| crystal | symmetry | system | theory | remark | result | measured |
|---|---|---|---|---|---|---|
| Hf₂TiMoC₄ | C2/m, monoclinic | - | PET-OMat-S (machine-learned potential) | - | ΔH_f -0.73 eV/atom | - |
| HgZnTe2 | P3m1 | (11-20) surface, 8.9 Å film | PBE+D3 | - | computed direct gap E_g,dir 1.381 eV | - |
| NbMoS₄ | P6̄m2, hexagonal | point defect Ti_Nb, 1 in 4 | PBE+D3(BJ) | - | energy of substitution -0.12 eV | - |
| Ga2Al3P2As3 | Imm2 | (100) surface, 6.0 Å film | PBEsol | - | valence band maximum below the vacuum level 5.43 eV | - |
| Mg3Au | - | (0001) film, about 8 Å thick, with Mn for the outermost Mg | r2SCAN | - | density of states within about 0.2 eV of the Fermi energy 0.425 states/eV per atom; spin polarization near the Fermi level 7.71 %; largest local spin magnetic moment μ_spin 4.321 μB | - |
| InFe3O4Cl4 | - | sheet | r2SCAN | not the ground state | largest local spin magnetic moment μ_spin 3.854 μB | - |
| GaAlNP | Cm | (010) surface, 7.0 Å film | HSE06@PBE | - | valence band maximum below the vacuum level 5.34 eV | - |
| GeSiN₂O | Cc, monoclinic | - | MACE-MPA-0+D3(BJ) (machine-learned potential) | - | average volume per atom 12.9 Å³ per atom | - |
| half-Heusler YNiSb | - | neutral point defect Neᵢ, 24-atom cell, from the pure elements | PBEsol | - | formation energy E_f 2.08 eV | - |
| CoWP | Pnma | (001) surface, 10.0 Å film | LDA | - | density of states within about 0.2 eV of the Fermi energy 0.630 states/eV per atom | - |
| rubidium carbonate(101̄1) surface | P6₃/mcm, hexagonal | 6.1 Å film | PBE | - | valence band maximum below the vacuum level 3.19 eV | - |
| CuPt-type In₀.₅Al₀.₅P(112̄0) surface | - | 8.1 Å film | HSE06 | - | valence band maximum below the vacuum level 5.96 eV | - |
| ordered Ga₀.₅Al₀.₅P | P1, triclinic | neutral point defect Va_Ga (site 2 of 2), 32-atom cell, from the pure elements | PET-OMat-S (machine-learned potential) | - | formation energy E_f 4.61 eV | - |
| bismuth oxybromide | Pnma, orthorhombic | - | r2SCAN | - | m_h* (harmonic average over directions) 1.119 m_e | - |
| Si3Ge2Sn | P3m1 | (11-20) surface, 6.0 Å film, hydrogen-capped | PBEsol | - | surface energy referenced to the bulk and molecular H₂ 0.194 J m-2 | - |
| ordered NiGe₀.₅Si₀.₅(100) surface | Pmn2₁, orthorhombic | 6.8 Å film | PBE | - | density of states within about 0.2 eV of the Fermi energy 0.451 states/eV per atom | - |
| cubic zirconium carbide(110) surface | - | 6.7 Å film | optB86b-vdW | doubtful: it includes the strain energy of another functional's geometry | γ_surf 3.48 J m-2 | ZrC (Fm-3m): mean surface energy = 0.9 J/m² |
| Cu₄Al₃(112̄0) surface | R3̄m, rhombohedral | 5.4 Å film | r2SCAN | - | work function φ 4.28 eV | - |
| Hg₂ZnTe₃ | C2, monoclinic | neutral point defect Va_Hg, under -2% of biaxial strain in the (100) plane (on the ordered crystal's own axes), 24-atom cell, from the pure elements | r2SCAN+D3(BJ) | - | formation energy E_f 1.30 eV | - |
| Mg₆SiGe₂ | Immm, orthorhombic | point defect Sb_Ge, 12.5% Sb | PBEsol | - | unit-cell edge length a 4.523 angstrom; b lattice parameter 6.379 angstrom; unit-cell parameter c 13.49 angstrom; average nearest-neighbor distance at the 8-coordinate dopant site 2.910 angstrom; per-atom volume change ΔV/V_0 1.457 % | - |
| YSc₄N₅ | I4/mmm, tetragonal | neutral point defect Va_Y, 50-atom cell | LDA | - | density of states within about 0.4 eV of the Fermi energy 0.211 states/eV per atom | - |
| ReRu3 | P63/mmc | (0001) surface, 6.4 Å film | SevenNet-0 (machine-learned potential) | - | γ_surf 2.65 J m-2 | - |
| silver tantalate | R3̄c, rhombohedral | neutral point defect Hᵢ, 30-atom cell, from the pure elements | r2SCAN | doubtful: it includes the strain energy of another functional's geometry | formation energy E_f 0.99 eV | - |
| TiMoCoAl₅ | P4/mmm, tetragonal | neutral point defect Va_Al (next to 8 Al and 4 Mo), 32-atom cell, from the pure elements | PBE | - | formation energy E_f 1.87 eV | - |
| SrCaSTe(112̄0) surface | R3m, rhombohedral | 4.4 Å film | PBE | - | computed E_gap 2.43 eV | - |
| Y₂C₂IBr | - | point defect S_Br in a sheet, 1 in 4 | LDA | - | unit-cell edge length a 3.769 angstrom; b lattice parameter 6.889 angstrom; thickness between the outermost atoms 6.749 angstrom; average nearest-neighbor distance at the 3-coordinate dopant site 2.618 angstrom; relative change in area per atom 0.101 % | - |
| ordered WSe₁.₅Te₀.₅ | P2₁/m, monoclinic | two-dimensional (2D) nanosheet, 2 layers | HSE06 | - | valence band maximum below the vacuum level 4.84 eV | - |
| rutile GeO2 | P42/mnm | (001) surface, 5.8 Å film | PBE | - | ⟨d_NN⟩ 1.819 angstrom; film thickness t from the outermost nuclear positions 6.328 angstrom; min. internuclear distance 1.819 angstrom | - |
| Sn₂SiGe₃(112̄0) surface | P3m1, trigonal | 8.4 Å film, hydrogen-capped | BLYP | doubtful: it includes the strain energy of another functional's geometry | surface energy referenced to the bulk and molecular H₂ 0.267 J m-2 | - |
| molybdenum diselenide | - | vanadium dopant on a Mo site in a sheet, 25% V | LDA | doubtful: the moment doesn't fit the electron count, so bands are partly filled on this k-mesh | total magnetization of the cell 0.516 μB; largest local spin magnetic moment μ_spin 0.311 μB | - |
| ordered Ge₂.₅Si₀.₅N₄ | Pm, monoclinic | point defect In_Ge (site 1 of 5), 1 in 10 | PBEsol | - | energy of substitution 2.90 eV | - |
| MgCd3 | Pm-3m | (111) surface, 7.7 Å film | PBE+D3(BJ) | - | work function φ 3.87 eV | - |